With DFT (r2SCAN), we obtain for w-AlN:Y with Y at 33.3% of cation sites (stress-free, one quasi-random Al32Y16N48 cell) a static permittivity perpendicular to c (at fixed strain) of 10.40 and a static permittivity along c (at fixed strain) of 13.89.

With r²SCAN+rVV10, we obtain for the etch step (*O)SiF3 + FNO(g) → *ONO + SiF4(g) (FNO breaking the last Si-O back bond; once the site has reacted with 1 HF) on SiO2 (amorphous, F coverage 4.1 nm⁻²) (at the Si that starts bonded to F at 1.56, F at 1.57, F at 1.57 and O at 1.61 Å, whose 1.61 Å bond breaks, 1.45 nm² cell) (remark: one patch of a glass that a learned potential made; one site of one small amorphous model; the surface is metastable, as it has a lower form) a zero-point correction to the activation barrier (from the adsorbed state) of 0.03 eV, a zero-point correction to the transition-state energy (relative to the separated reactants) of 0.05 eV, a zero-point correction to the adsorption energy before reaction of 0.02 eV and a zero-point correction to the reaction energy (from the separated reactants to the separated products) of 0.00 eV.

Calculations on an unsupported (100) nanosheet comprising 8 cationic layers of antipolar Pbca-HfO2 (indexed on a 10.0 × 5.2 × 5.0 Å cell, bare) with HSE06 on r²SCAN+rVV10 geometries (remark: not checked against measurements; the k-mesh can miss a band edge) yield an electron affinity (from the bulk band edge, mean of both faces) of 2.64 eV.

Calculations on an N atom (in C6H19N3Si; bonded to H, 2 C and Si) of reacted SiH(NMe2)3 (rearranged) on Ir(111) with one fcc-bound O atom per four top-layer Ir atoms (2×2 periodicity) (coverage 0.98 per nm²) with PBEsol ΔSCF on r²SCAN+rVV10 geometries (remark: its lab check passed, but had no case like this; other products may be lower; the hole is probably overscreened in this small cell) yield a core-level N 1s binding energy (from the Fermi level, calibrated to one measured line) of 400.83 eV.

With DFT (LDA), we obtain for tetragonal Hf0.5Zr0.5O2:Ge (P42/nmc, Ge at 6.25% of cations) (clamped to the polar phase's (111) plane at -2% biaxial strain, in its own lowest orientation, one quasi-random Hf15Zr15Ge2O64 cell) (remark: not checked against measurements; the tetragonal cell is distorted, and is tetragonal only on average) a mean optical permittivity of 5.27.

With HSE06+D3(BJ)//r²SCAN+rVV10, we obtain for the Ag_4 cluster on a 1T-HfS2 monolayer (lowest form found, unreacted with the surface) (remark: the same calculation in r2SCAN+rVV10 missed its lab check; the program warned about an electronic state) a binding energy per atom against isolated adatoms (positive if bound) of 0.40 eV, a binding energy per atom against free atoms (positive if bound) of 1.79 eV and an energy to split into adsorbed clusters of 2 and 2 atoms of 1.71 eV.

Calculations on self-diffusion along the boundary of an hcp Ti (10-11)[1-210] symmetric tilt bicrystal with DFT (PBEsol) (remark: the same calculation in r2SCAN missed its lab check) yield an activation energy including any defect formation (along [1-210]) of 1.59 eV and an activation energy including any defect formation (along [10-1-2]) of 2.46 eV.

Calculations on gaseous BMe2(StBu) (name: (tert-butanethiolato)dimethylborane) with ωB97X-D3(BJ) yield a B-C distance (center to ligand) of 1.581 Å, a B-S distance of 1.787 Å, a C-B-C angle of 119 degrees, a smallest C-B-S angle of 113 degrees and a largest C-B-S angle of 128 degrees.

With r²SCAN+rVV10//rev-vdW-DF2, we obtain for the reaction Ti(CH3)2(Cp)* → Ti(CH3)2* + (Cp)* on Si-terminated C49-TiSi2(021) (axes a < c < b) (remark: this method puts whole depositions too far uphill; a bond is so stretched that an adsorbate may be little more than its pieces) a reaction energy (each species adsorbed separately) of 0.44 eV.

With r²SCAN with semicore states, we obtain for an O atom (bonded to 3 Ga at 1.83 to 1.91 Å) in amorphous Ga-Zn mixed oxide with a molar Ga-to-Zn ratio of 5:1 (defect-free, quenched sample 2) (remark: such values missed their lab check; a learned potential made the glass) a quadrupole coupling C_Q of ¹⁷O of 5.80 MHz.

Calculations on a surface O atom (bonded to Zr, and to Zr of the adsorbate; accepting an H bond from O; 0.4 Å above the adsorbate-free surface's top heavy atom) beside the adsorbed product of the step O-Zr(NMe2)3* + H2O → O-Zr(NMe2)2(OH)* + HNMe2 (earlier: Zr(NMe2)4 binds at O-H and loses NMe2 as HNMe2) on hydroxyl-covered monoclinic ZrO2(-111) with a bridging OH density of 4.5 × 10¹⁴ cm⁻² (coverage 0.75 per nm²) with HSE06 ΔSCF on r²SCAN+rVV10 geometries (remark: its lab check passed, but had no case like this; the product may have lower forms) yield a core-level O 1s binding energy (from the vacuum level of the adsorbate-free surface, calibrated to one measured line) of 534.54 eV and a core-level O 1s binding-energy shift (relative to the substrate's own line) of -0.09 eV.

Calculations on gaseous GaHCl2 (name: dichlorohydridogallium) with ωB97M-V//ωB97X-D3(BJ) yield a vertical ionization energy of 11.64 eV.

With B2GP-PLYP-D3(BJ)//ωB97X-D3(BJ), we obtain for the ionizing electron–MoBr2(CO)4 collision in the gas phase that yields the MoBr2(CO)3 cation, a neutral CO fragment and 2 free electrons (remark: not checked against measurements) a thermochemical threshold energy at 0 K of 9.19 eV.

With r²SCAN+rVV10, we obtain for a single Co adatom on the Mo(110) surface whose outermost layer is one-quarter Si (remark: functionals disagree on its spin; the added element's arrangement is assumed) an energy change on exchange with a surface atom of -0.210 eV.

Calculations on the point defect V_Si in beta-trisilicon tetranitride (charge 0, spin 1, about Cs symmetry, nucleus: Si with 4 N at 1.71 to 1.74 Å, 1.71 Å from the atom with the most spin, mean of 2 alike) with hybrid DFT (HSE06) (remark: the isotropic part lacks core polarization) yield a principal ²⁹Si hyperfine value (smallest in size) of 14.1 MHz, a principal ²⁹Si hyperfine value (middle in size) of 14.9 MHz and a principal ²⁹Si hyperfine value (largest in size) of 15.3 MHz.

Calculations on polar orthorhombic (Pca21) ZrO2 with Ba on 3.12% of the cation sites and compensating vacancies on 1.56% of the O sites ((001) film at -2% biaxial strain, one quasi-random Zr31BaO63 cell) with DFT (PBEsol) (remark: not checked against measurements) yield a lattice constant a of 5.170 Å, a lattice constant b of 4.951 Å and a lattice constant c of 5.168 Å.